DFT results

compound; space group; method; result
CaLaRhGe2; C2/m; r2SCAN; resistivity times mean free path along worst axis 87.8 ×10⁻¹⁶ Ω m²
La4CoNi; P2_1/m; r2SCAN; resistivity times mean free path along worst axis 64.7 ×10⁻¹⁶ Ω m²
Cu2V3W(PO4)6; P1; r2SCAN+U; "resistivity times mean free path along worst axis 394 ×10⁻¹⁶ Ω m²; spin polarisation of current 100 %"
MgRh3In3; R-3m; r2SCAN; "resistivity times mean free path along worst axis 19.9 ×10⁻¹⁶ Ω m²; spin polarisation of current 9 %"
Mn4FeZnN2; P-6m2; r2SCAN; resistivity times mean free path along worst axis 45.1 ×10⁻¹⁶ Ω m²
PdSiTe4; C2/m; r2SCAN+rVV10; resistivity times mean free path along worst axis 86.8 ×10⁻¹⁶ Ω m²
Y2Co2Al; C2/c; r2SCAN; resistivity times mean free path along worst axis 42.8 ×10⁻¹⁶ Ω m²
Zr2Co2In; P4/mbm; r2SCAN; resistivity times mean free path along worst axis 25.9 ×10⁻¹⁶ Ω m²
La2RhPt7Ge; Amm2; r2SCAN; resistivity times mean free path along worst axis 35.4 ×10⁻¹⁶ Ω m²
YAu6Al; C2/m; r2SCAN; resistivity times mean free path along worst axis 21.5 ×10⁻¹⁶ Ω m²
LaAg2GeSi; I4mm; r2SCAN; resistivity times mean free path along worst axis 22.0 ×10⁻¹⁶ Ω m²
Zr2GaBi3; P-4m2; r2SCAN; resistivity times mean free path along worst axis 67.7 ×10⁻¹⁶ Ω m²
NiCu3; P63/mmc; r2SCAN; resistivity times mean free path along worst axis 8.78 ×10⁻¹⁶ Ω m²
Er2Rh3Ge5; C2/c; r2SCAN; resistivity times mean free path along worst axis 39.6 ×10⁻¹⁶ Ω m²
Ag2Au3; P-1; r2SCAN; resistivity times mean free path along worst axis 11.4 ×10⁻¹⁶ Ω m²
La2Ni3Ga2; Cmcm; r2SCAN; resistivity times mean free path along worst axis 24.2 ×10⁻¹⁶ Ω m²